DFT results

- a 5-atom In cluster on monolayer 1T-HfS2, lowest heaped or upright form: r2SCAN+rVV10 smallest In-In separation within the cluster 3.03 angstrom, nearest-neighbour distance to surface S 2.73 angstrom, net atomic charge summed over the cluster, Bader method 2.15 e, net spin magnetisation of the cluster by Hirshfeld partitioning 0.0 μB, cluster–support adhesion energy, E_adh (gas-phase cluster fixed in the adsorbed geometry as reference, positive for binding) 3.98 eV